Calculated properties

We ran HISS on the (010) surface of CaAgGe2 (P21/m) (6.4 Å film) and found that its average DOS within approximately ±0.2 eV of the Fermi level is 0.221 states/eV per atom.
When the (100) facet of LaAu₂ZnAl (I4̄m2) (4.2 Å film) is calculated with HSE06, the average DOS within approximately ±0.2 eV of the Fermi level is 0.987 states/eV per atom.
When a (100) surface slab of Mg₄Pt₂Ga₃ (about 14 Å thick (on the ordered crystal's own axes), with Li for the outermost Mg) is calculated with r2SCAN, the average DOS within approximately ±0.2 eV of the Fermi level is 0.374 states/eV per atom.
We ran HISS on the (110) facet of Sc₂IrCo (Fm3̄m) (11.1 Å film) and found that its average DOS within approximately ±0.2 eV of the Fermi level is 0.349 states/eV per atom, its spin polarization near the Fermi level is 21.66 % and its largest on-site spin moment is 1.834 μ_B.
When the (110) facet of Ti₂Ru₅Al₃ (P2/m) (8.3 Å film) is calculated with HISS, the average DOS within approximately ±0.2 eV of the Fermi level is 0.191 states/eV per atom.
When the (112̄0) facet of CoNiCu₂ (R3m) (3.7 Å film) is calculated with LDA, the average DOS within approximately ±0.2 eV of the Fermi level is 1.112 states/eV per atom, the spin polarization near the Fermi level is -69.59 % and the largest on-site spin moment is 1.874 μ_B.
We ran r2SCAN on the (101̄0) facet of Hf₂Co₃Al (P6₃/mmc) (8.7 Å film) (remark: doubtful: the cells may be in different spin or electronic states, so their differences needn't come from the stated change) and found that its average DOS within approximately ±0.2 eV of the Fermi level is 0.728 states/eV per atom.
When the (100) facet of Y₂IrSi₂ (P4/mbm) (9.7 Å film) is calculated with r2SCAN, the average DOS within approximately ±0.2 eV of the Fermi level is 0.621 states/eV per atom.
When the (100) surface of YNiCu (Pmma) (10.0 Å film) is calculated with HSE06 (remark: doubtful), the average DOS within approximately ±0.2 eV of the Fermi level is 0.518 states/eV per atom.
When the (110) surface of CoB (I41/amd) (5.2 Å film) is calculated with PBEsol, the average DOS within approximately ±0.2 eV of the Fermi level is 0.698 states/eV per atom.
When the (100) facet of Ta₃W₂Mo (P2/m) (8.4 Å film) is calculated with r2SCAN, the average DOS within approximately ±0.2 eV of the Fermi level is 0.878 states/eV per atom.
When Mg₅In₄Al (P4/mmm) is calculated with r2SCAN, the average DOS within approximately ±0.2 eV of the Fermi level is 0.341 states/eV per atom.
When the (010) facet of NiCu₂Al₂ (Cm) (7.1 Å film) is calculated with r2SCAN+rVV10 (remark: doubtful), the average DOS within approximately ±0.2 eV of the Fermi level is 0.330 states/eV per atom.
We ran HSE06 on Ti₃V₂N₄ (C2/m) and found that its average DOS within approximately ±0.2 eV of the Fermi level is 0.169 states/eV per atom.
When the (100) facet of Rh₃Cu (I4/mmm) (7.5 Å film) is calculated with PBEsol, the average DOS within approximately ±0.2 eV of the Fermi level is 1.828 states/eV per atom.
We ran HSE06 on the (010) facet of Sc₃Hf₂ZrN₆ (C2/m) (14.3 Å film) and found that its average DOS within approximately ±0.2 eV of the Fermi level is 0.291 states/eV per atom.
When the (010) facet of MgLa₃Pt₂AuIn₂ (Amm2) (13.2 Å film) is calculated with EV93, the average DOS within approximately ±0.2 eV of the Fermi level is 0.757 states/eV per atom.
When YPtNi (P6̄2m) is calculated with TM, the average DOS within approximately ±0.2 eV of the Fermi level is 0.565 states/eV per atom.
When the (112̄0) facet of Sc₂Zr₃Zn₂ (R3m) (11.9 Å film) is calculated with r2SCAN, the average DOS within approximately ±0.2 eV of the Fermi level is 0.938 states/eV per atom.
When Ba₂Sr₃Ca₄ (C2/m) is calculated with vdW-DF3-opt1, the average DOS within approximately ±0.2 eV of the Fermi level is 1.401 states/eV per atom.
We ran rev-vdW-DF2 on a (110) surface slab of Hf₂Au₃ (about 7 Å thick, with Hg for the outermost Au) and found that its average DOS within approximately ±0.2 eV of the Fermi level is 1.137 states/eV per atom.
When the (100) facet of Zr₂Co₂Sn (P4/mbm) (7.1 Å film) is calculated with r2SCAN, the average DOS within approximately ±0.2 eV of the Fermi level is 0.878 states/eV per atom.
We ran PBEsol on VFe₂Pt₃ (P4/mmm) and found that its average DOS within approximately ±0.2 eV of the Fermi level is 0.729 states/eV per atom, its spin polarization near the Fermi level is -3.49 %, its arithmetic mean of the Voigt and Reuss shear moduli is 125.8 GPa, its Young's modulus (Voigt–Reuss–Hill average) is 321.4 GPa, its second-order elastic constant C11 is 475.8 GPa and its second-order elastic constant C12 is 82.29 GPa.
We ran GAM on ZrNi2Sn (P63/mmc) and found that its average DOS within approximately ±0.2 eV of the Fermi level is 0.707 states/eV per atom.
When the (101̄0) facet of PdRhSe₃ (R3̄) (7.3 Å film) is calculated with r2SCAN, the average DOS within approximately ±0.2 eV of the Fermi level is 0.533 states/eV per atom.
We ran WC on a (101) surface slab of Ti₃RuZn₂ (about 9 Å thick ({310} on the underlying cubic axes), with Hf for the outermost Ti) and found that its average DOS within approximately ±0.2 eV of the Fermi level is 0.789 states/eV per atom, its spin polarization near the Fermi level is 0.04 % and its largest on-site spin moment is 0.743 μ_B.
When a (101) surface slab of LaPd₄In₂ (about 9 Å thick (on the ordered crystal's own axes), with Sn for the outermost In) is calculated with HSE06, the average DOS within approximately ±0.2 eV of the Fermi level is 0.315 states/eV per atom.
When the (100) surface of BaInGa2Ge (C2) (9.7 Å film) is calculated with PBEsol (remark: doubtful), the average DOS within approximately ±0.2 eV of the Fermi level is 0.374 states/eV per atom.
We ran HSE06 on the (110) surface of Ta5Mo3 (P4/mmm) (4.5 Å film) and found that its average DOS within approximately ±0.2 eV of the Fermi level is 0.759 states/eV per atom.
We ran PBEsol on the (10-10) surface of Mo2Zn (P-3m1) (7.7 Å film) and found that its average DOS within approximately ±0.2 eV of the Fermi level is 0.884 states/eV per atom.
We ran PBEsol on the (100) facet of GaSb (gallium(III) antimonide) (I4̄m2) (5.5 Å film) (remark: doubtful) and found that its average DOS within approximately ±0.2 eV of the Fermi level is 0.368 states/eV per atom.
When the (112̄0) facet of TaVMoC₂ (R3m) (7.6 Å film) is calculated with PBEsol, the average DOS within approximately ±0.2 eV of the Fermi level is 0.745 states/eV per atom.